Calculated properties

r2SCAN meta-GGA predicts that the (331) surface of Er2Pt (Fm-3m) has a workfunction of 2.95 eV.

r²SCAN+rVV10 predicts that the (10-12) surface of SrCuSi (P6_3/mmc, no. 194) has a workfunction of 3.51 eV.

DFT (PBE) gives the (111) surface of Pt3Al (Pm-3m) a workfunction of 5.08 eV.

r2SCAN meta-GGA gives the (010) surface of AgS2 (Pnnm) a workfunction of 5.22 eV.

r2SCAN meta-GGA gives the (110) surface of Ce2NiCu (Fm-3m, no. 225) a workfunction of 2.61 eV.

r²SCAN+rVV10 predicts that the (110) surface of half-Heusler YbPtBi has a workfunction of 3.82 eV.

r2SCAN meta-GGA predicts that the (131) surface of Nb3B3C (Cmcm, no. 63) has a workfunction of 4.09 eV.

r2SCAN meta-GGA predicts that the (103) surface of AcPt2Si2 (P4/nmm, no. 129) has a workfunction of 3.68 eV.